1. Zr4CN3 [Pm-3m], -1.5% biaxial strain in the (001) plane: GGA-PBEsol volume 11.7 Å³ per atom
2. HfNbO8Zr2 [#115]: GGA-PBE volume 11.3 Å³ per atom
3. TiWO5 [Pm], -3.6% uniaxial strain along [001]: GGA-PBEsol volume 11.6 Å³ per atom
4. SSe3W2 [#31], biaxial ε∥ = -0.75%, (001) plane: GFN1-xTB (tight binding) volume 18.1 Å³ per atom
5. chalcopyrite MgN2Si, under uniaxial strain of +0.8% in the [001] direction: PET-OMAD-S (machine-learned potential) volume 10.7 Å³ per atom
6. Al2BaO6Zr [#11], under 3 GPa: GGA-PBEsol volume 13.3 Å³ per atom
7. CoNiSi2 [Pmc21], -2.4% biaxial strain in the (001) plane: GFN1-xTB (tight binding) volume 12.7 Å³ per atom
8. Ge3Si5 [#8], under 6 GPa: SevenNet-l3i5 (machine-learned potential) volume 20.2 Å³ per atom
9. TaP [Fm-3m]: SevenNet-l3i5 (machine-learned potential) volume 16.0 Å³ per atom
10. FeMnPt2 [#47]: PW91 volume 14.4 Å³ per atom
11. MgSe2Sr [#123]: GGA-PBEsol volume 25.8 Å³ per atom
12. Ga2MnO4 [#227]: GGA-PBEsol volume 10.7 Å³ per atom
13. MgO5Zn4 [#160], biaxial ε∥ = +1%, (0001) plane: GGA-PBEsol volume 11.9 Å³ per atom
14. C5PbSi4 [#82]: GGA-PBEsol volume 11.6 Å³ per atom
15. BeHg2Zn2Te5 [R3m]: GGA-PBE volume 31.0 Å³ per atom
16. I2P2SbTa [#187], under 1 GPa: DFT-LDA volume 25.3 Å³ per atom